Formula; Theory; I···H distance for the cleaved bond in the product [angstrom]; I-H Mayer BO (cleaved bond, product); r(Ir–I) for the bond formed in the product [angstrom]; Ir-I Mayer BO (bond formed, product); r(Ir–H) for the bond formed in the product [angstrom]; Ir-H Mayer BO (bond formed, product)
gas-phase oxidative addition IrCp + HI → IrHCpI; ωB97X-D3(BJ); 2.92; 0.02; 2.54; 1.00; 1.60; 0.93